Within DFT (LDA), Cs2SnBrCl3I2 (Cm) (remark: doubtful: it includes the strain energy of another functional's geometry) is found to have an energy relative to the Fmm2 order of 5.927 meV/atom.